Computed values

Compound  Space group  Case  Method  Remark  Apparent activation energy of b-axis diffusion at 300 °C, Lu vacancy mechanism, formation plus migration [eV]  Effective Arrhenius activation energy at 300 °C for interstitial diffusion of Lu along [010], defect formation included [eV]  Effective Arrhenius activation energy at 300 °C for interstitial diffusion of Si along [010], defect formation included [eV]
Lu1 Si1  Cmcm  0.2 at.% excess Lu  RPBE + dilute-defect thermodynamics  the same calculation in r2SCAN missed its lab check on diffusion in compounds  6.19  6.40  6.09